Simulation summary

Formula, Space group, Case, Method, Mean atomic volume [Å3/atom]
B₃P₂As, Pmm2, under an applied pressure of 8 GPa, DFT (PBEsol), 11.7